Computed values

With PBEsol, we obtain for GeHf₂N₄ (space group Pm, monoclinic) (remark: doubtful) a conduction-band effective mass of 0.41 m_e.
Calculations on KTaS3 (space group R3m) with PBEsol (remark: doubtful: the gap is so narrow that the bands may be inverted) yield a conduction-band effective mass of 0.37 m_e.
Calculations on ordered GeS₀.₅Se₀.₅ (space group P2₁/m, monoclinic) with LDA yield a conduction-band effective mass of 0.24 m_e.
Calculations on Zn₆Te₄SSe (space group P4̄m2, tetragonal) with LDA yield a conduction-band effective mass of 0.09 m_e.
Calculations on Be3ZnSSe3 (space group R3m) with r²SCAN+rVV10 yield a conduction-band effective mass of 0.39 m_e.
Calculations on a sheet of SnSSe (space group Pm, monoclinic) (2-layer slab) with PBE+D3 (remark: doubtful) yield a conduction-band effective mass of 0.34 m_e.
Calculations on ScInGa2Al4O12 (space group Pm) with PBEsol yield a conduction-band effective mass of 0.36 m_e.
Calculations on ordered W₀.₂₅Mo₀.₇₅Se₀.₇₅S₀.₇₅Te₀.₅ (space group Pm, monoclinic) with PBE+D3(BJ) yield a conduction-band effective mass of 0.49 m_e.
With LDA, we obtain for 2H-MoTe₂ a conduction-band effective mass of 0.44 m_e.
With PBE, we obtain for BaPbCaWO6 (space group I-4) a conduction-band effective mass of 0.89 m_e.
Calculations on ordered Sn₀.₂₅Ge₀.₇₅S₀.₃₇₅Se₀.₆₂₅ (space group Pm, monoclinic) with LDA yield a conduction-band effective mass of 0.20 m_e.
With r²SCAN, we obtain for Cr₂CaO₄ spinel a conduction-band effective mass of 1.03 m_e.
With rev-vdW-DF2, we obtain for a sheet of WS2 (space group P63/mmc) (2 layers) a conduction-band effective mass of 0.60 m_e.
With LDA, we obtain for ordered ThSi₀.₅Ge₀.₅O₄ (space group I4̄m2, tetragonal) a conduction-band effective mass of 0.68 m_e.
Calculations on Sc₃GaBAl₃N₈ (space group Pm, monoclinic) with PBEsol yield a conduction-band effective mass of 0.32 m_e.
With r²SCAN+D3(BJ), we obtain for ordered W₀.₇₅Mo₀.₂₅STe (space group Pm, monoclinic) a conduction-band effective mass of 0.54 m_e.